{"compound": "RbI3 (rubidium triiodide)", "space_group": "I4/mmm", "method": "GGA-PBE", "remark": "doubtful: it relaxed to a cell whose proportions differ from the given one's by over 8%", "volume [Å³ per atom]": 49.7}
{"compound": "BeCd2HgS4", "space_group": "Pmm2", "method": "GLLB-SC", "mean electron mass [electron masses]": 0.20}
{"compound": "Ba3ScMnO6", "space_group": "C2/c", "method": "r2SCAN meta-GGA", "largest spin moment on one atom [μB]": 3.690}
{"compound": "GaAlO3", "space_group": "Cm", "method": "GGA-PBE", "mean distance from the Ga site to its first shell of neighbours [Å]": 1.952}